First-principles data

## rocksalt MgO with 2 Zr_Mg and 4 Li_Mg per 16 f.u., lowest arrangement found, stress-free, space group C2/m
GGA-PBEsol results
remark: not checked against measurements
lowest non-acoustic phonon frequency at the gamma point (32-atom cell, LO-TO splitting omitted): 152 cm-1
ω_max(Γ) (optical modes, 32-atom cell, no LO-TO splitting): 700 cm-1

## In/P co-substituted anatase TiO2 with 1 In and 1 P on the Ti sublattice per 16 f.u., lowest arrangement found, stress-free, space group Pm
GGA-PBEsol results
remark: not checked against measurements
lowest non-acoustic phonon frequency at the gamma point (48-atom cell, LO-TO splitting omitted): 34 cm-1
ω_max(Γ) (optical modes, 48-atom cell, no LO-TO splitting): 985 cm-1

## 8-formula-unit perovskite BaZrO3 cell containing 1 Zn and 2 Nb in place of Zr atoms, lowest arrangement found, stress-free, space group P4/m
GGA-PBEsol results
remark: not checked against measurements
lowest non-acoustic phonon frequency at the gamma point (40-atom cell, LO-TO splitting omitted): 35 cm-1
ω_max(Γ) (optical modes, 40-atom cell, no LO-TO splitting): 802 cm-1

## CaTiO3 in the perovskite structure with 4 Na and 4 Ta substituting for Ca and Ti, respectively, per 8 f.u., one quasi-random cell, stress-free, space group P1
GGA-PBEsol results
remark: not checked against measurements
lowest non-acoustic phonon frequency at the gamma point (40-atom cell, LO-TO splitting omitted): 56 cm-1
ω_max(Γ) (optical modes, 40-atom cell, no LO-TO splitting): 895 cm-1

## periodic (111) heterostructure of alternating BaTiO3 and BaSnO3 perovskite layers, 2 and 2 cation planes in turn, stress-free, space group R-3m
GGA-PBEsol results
remark: not checked against measurements
lowest non-acoustic phonon frequency at the gamma point (40-atom cell, LO-TO splitting omitted): 37 cm-1
ω_max(Γ) (optical modes, 40-atom cell, no LO-TO splitting): 756 cm-1

## Lu/Ta co-substituted anatase TiO2 with 1 Lu and 1 Ta on the Ti sublattice per 16 f.u., lowest arrangement found, stress-free, space group Pm
GGA-PBEsol results
remark: not checked against measurements
lowest non-acoustic phonon frequency at the gamma point (48-atom cell, LO-TO splitting omitted): 39 cm-1
ω_max(Γ) (optical modes, 48-atom cell, no LO-TO splitting): 890 cm-1

## periodic (111) heterostructure of alternating BaTiO3 and CaTiO3 perovskite layers, 1 and 1 cation planes in turn, stress-free, space group R3
GGA-PBEsol results
remark: not checked against measurements
lowest non-acoustic phonon frequency at the gamma point (40-atom cell, LO-TO splitting omitted): 100 cm-1
ω_max(Γ) (optical modes, 40-atom cell, no LO-TO splitting): 792 cm-1

## Ce-substituted perovskite SrZrO3 (1 Ce on Zr sites per 8 formula units), stress-free, space group P-1
GGA-PBEsol results
remark: not checked against measurements
lowest non-acoustic phonon frequency at the gamma point (40-atom cell, LO-TO splitting omitted): 64 cm-1
ω_max(Γ) (optical modes, 40-atom cell, no LO-TO splitting): 762 cm-1

## Bi/Ta co-substituted anatase TiO2 with 1 Bi and 1 Ta on the Ti sublattice per 16 f.u., lowest arrangement found, stress-free, space group P1
GGA-PBEsol results
remark: not checked against measurements
lowest non-acoustic phonon frequency at the gamma point (48-atom cell, LO-TO splitting omitted): 52 cm-1
ω_max(Γ) (optical modes, 48-atom cell, no LO-TO splitting): 893 cm-1

## perovskite SrHfO3 with 1 C for Hf in 8 formula units, stress-free, space group P1
GGA-PBEsol results
remark: not checked against measurements
lowest non-acoustic phonon frequency at the gamma point (40-atom cell, LO-TO splitting omitted): 51 cm-1
ω_max(Γ) (optical modes, 40-atom cell, no LO-TO splitting): 1401 cm-1

## Ga/V co-substituted anatase TiO2 with 1 Ga and 1 V on the Ti sublattice per 16 f.u., lowest arrangement found, stress-free, space group P1
GGA-PBEsol results
remark: not checked against measurements
lowest non-acoustic phonon frequency at the gamma point (48-atom cell, LO-TO splitting omitted): 67 cm-1
ω_max(Γ) (optical modes, 48-atom cell, no LO-TO splitting): 862 cm-1